Computed values

* tetragonal AgAlSn2O6 [P4/mmm, tetragonal]: PBE density 6.067 g/cm³, mean distance to the nearest neighbour 2.150 Å, lattice constant a 3.982 Å, lattice constant c 8.082 Å, mean distance from the Sn site to its 6 nearest neighbours 2.030 Å